Computed values

| Compound | System | Theory | Remark | s-orbital spin population in the atom's PAW sphere [electrons] | p contribution to the atom's net spin in its projector augmented-wave (PAW) sphere [electrons] | nd↑ − nd↓ in the atom's PAW sphere [electrons] |
|---|---|---|---|---|---|---|
| amorphous InGaZnO4 | Zn atom (neighbours O at 1.95, 2.00, 2.00 and 2.08 Å; nearest metal In at 2.97 Å; 2.24 Å from the defect) at an O vacancy (charge +1; the missing O was bonded to 2 In, 1 Ga and 1 Zn; nearest metals Zn at 2.2 Å, In at 2.3 Å, In at 2.3 Å, Ga at 2.5 Å and Zn at 3.3 Å) | LAK on r2SCAN geometries | a learned potential made the glass; the structure isn't a minimum in HSE06; it may ionize in a larger cell; this form is never the stable one in HSE06 | 0.005 | 0.007 | 0.013 |